Calculated properties

Task: estimate the r2SCAN meta-GGA result for a (105)-oriented Ge2PtTb surface (space group Immm, #71).
Answer: specific surface energy 1.02 J m-2

Q: What does r2SCAN+U give for LiVF5·H2O (space group C2)?
A: The theoretical density is 2.50 g/cm^3 and the energy above the convex hull of competing phases is 48 meV per atom.

Q: What does r2SCAN+rVV10 give for RbKS2 (space group P-62m)?
A: The theoretical density is 2.46 g/cm^3, the energy above the convex hull of competing phases is -3 meV per atom and the crystal binding energy relative to isolated atoms is 3.09 eV atom⁻¹.

Q: What does r2SCAN meta-GGA give for Sc2Mn2Fe15 (space group R-3m)?
A: The bulk modulus B is 134 GPa.

Q: What does r2SCAN+rVV10 give for AgIn2Te3I (space group P1)?
A: The cell volume per atom is 35.5 Å³/atom.

Q: What does r2SCAN meta-GGA give for a (01-18)-oriented CoFe6Ge surface (space group R-3m, #166)?
A: The specific surface energy is 2.17 J m-2.

Task: estimate the r2SCAN meta-GGA result for a (321)-oriented Ge7Ni4Ti4 surface (space group I4/mmm, #139) (non-spin-polarized).
Answer: specific surface energy 1.58 J m-2

Task: estimate the r2SCAN+rVV10 result for Cd2SeTe2Zn (space group P3m1, #156).
Answer: ΔEf -0.58 eV atom⁻¹

Q: What does r2SCAN meta-GGA give for cobalt(II) tellurite (space group Pnma, #62)?
A: The largest atomic magnetic moment is 2.54 μ_B, the μ_0M_s is 0.00 T and the magnetic energy difference ΔE = E_other − EFM (lowest-energy other order) is -17 meV per magnetic atom.

Task: estimate the r2SCAN meta-GGA result for Ca3Ge3Ni2 (space group Cmcm, #63).
Answer: theoretical density 4.78 g/cm^3, energy above the convex hull of competing phases 35 meV per atom, crystal binding energy relative to isolated atoms 3.99 eV atom⁻¹ and electronic density of states at the Fermi level N(EF) 0.63 per eV per atom

Q: What does r2SCAN+rVV10 give for KMgAs (space group P4/nmm)?
A: The relative energy of the half-Heusler phase is 393 meV per atom.

Q: What does derived from r2SCAN and from the RPA on formation and cohesion (on r2SCAN's orbitals) give for kesterite Ag2GeS4Zn?
A: The formation energy difference (RPA − DFT) is -0.004 eV atom⁻¹.